Calculated properties

1. CH3C(CH)CHC(CH2)CH3(ads) → CH3C(CH)CHC(CH)CH3(ads) + H(ads) on the Ru(10-15) surface: harmonic transition-state theory on rev-vdW-DF2 (remark: this method missed its lab check on barriers) log10 of the forward rate constant in s⁻¹ (200 °C) 9.5, log10 of the forward rate constant in s⁻¹ (300 °C) 10.1, log10 of the forward rate constant in s⁻¹ (400 °C) 10.5, log10 of the backward rate constant in s⁻¹ (300 °C, per site at unit coverages) 6.6
2. reaction Mo(CH2CHCH2)Cp(CO)2* + H* → Mo(CH2CHCH2)(CO)2* + CpH* on Mo(321): harmonic transition-state theory on RPBE//rev-vdW-DF2 (remark: the barrier may be far too high, as the path may not begin at the reactant's lowest pose; only an estimate, as no saddle converged) log10 of the forward rate constant in s⁻¹ (200 °C, per site at unit coverages) -10.2, log10 of the forward rate constant in s⁻¹ (300 °C, per site at unit coverages) -5.9, log10 of the forward rate constant in s⁻¹ (400 °C, per site at unit coverages) -2.8, log10 of the backward rate constant in s⁻¹ (300 °C, per site at unit coverages) -13.8
3. reaction Rh(acac)(CO)2* + O* → Rh(acac)(CO)* + CO2* on Rh(111), acac: acetylacetonate: harmonic transition-state theory on r2SCAN+rVV10//rev-vdW-DF2 (remark: the same calculation in rev-vdW-DF2 missed its lab check on barriers; the saddle is only one stage's, and another may be higher; DFT didn't follow the whole path; the slab's lower magnetic state isn't used) log10 of the forward rate constant in s⁻¹ (200 °C, per site at unit coverages) -0.7, log10 of the forward rate constant in s⁻¹ (300 °C, per site at unit coverages) 1.7, log10 of the forward rate constant in s⁻¹ (400 °C, per site at unit coverages) 3.4, log10 of the backward rate constant in s⁻¹ (300 °C, per site at unit coverages) 8.5
4. the reaction CCHCHC(C)C* → CCHCHCC* + C* on Ir(211): harmonic transition-state theory on r2SCAN+rVV10//rev-vdW-DF2 (remark: the same calculation in rev-vdW-DF2 missed its lab check on barriers) log10 of the forward rate constant in s⁻¹ (200 °C) -2.4, log10 of the forward rate constant in s⁻¹ (300 °C) 0.5, log10 of the forward rate constant in s⁻¹ (400 °C) 2.4, log10 of the backward rate constant in s⁻¹ (300 °C, per site at unit coverages) -2.3